Calculated properties

| compound | method | remark | bond dissociation energy at 298 K (as an enthalpy) [kJ mol⁻¹] |
|---|---|---|---|
| gas-phase reaction BCl → B + Cl | ωB97M(2)//PBE0-D3(BJ) | not checked against measurements | 512.6 |